First-principles data

At the HSE06 on r²SCAN+rVV10 geometries level, a free-standing (001) film of 6 cation layers cut from monoclinic (P21/c) HfO2 (with 1 × (O added as a peroxide) on each face per 26 Å² cell) (remark: not checked against measurements) shows a surface formation energy (mean of both faces, relative to the crystal and free O2 at 0 K) of 1.8 J/m2, an energy above the monoclinic bulk (space group P21/c), with O2 referenced to the free molecule at 0 K of 486.5 meV per cation, an energy to add oxygen from O2 to the adsorbate-free film as peroxide, per added atom (negative if downhill) of 0.266 eV, an absolute value of the vacuum-level discontinuity across the film of 0.00 eV and a shift in bulk-based ionization potential from the bare-slab value (averaged over both surfaces) of 0.15 eV.
According to LDA on r²SCAN+rVV10 geometries, a substrate-free ZrO2 film with a thickness of 6 cation layers, cut parallel to the (001) plane of the polar Pca21 crystal (polar axis c, in-plane lattice relaxed, with areas as cut, with 1 × (OH⁻ added on the positive face and H⁺ added on the negative face) per 27 Å² cell) (remark: not checked against measurements) has a surface formation energy (mean of both faces, relative to the crystal and free H2O at 0 K) of 1.2 J/m2, an energy above the monoclinic bulk (space group P21/c), with H2O referenced to the free molecule at 0 K of 375.2 meV per cation and a relative energy of the parent bulk polymorph, referenced to bulk monoclinic P21/c of 40.1 meV per cation.
According to LDA on r²SCAN+rVV10 geometries, a free-standing (100) film of 5 cation layers cut from monoclinic (P21/c) Hf0.5Zr0.5O2 (Hf and Zr in alternate planes, bare) (remark: not checked against measurements) has a surface formation energy (mean of both faces) of 2.2 J/m2, a total energy relative to the bulk m-phase (P21/c) of 745.2 meV per cation and an absolute value of the vacuum-level discontinuity across the film of 0.20 eV.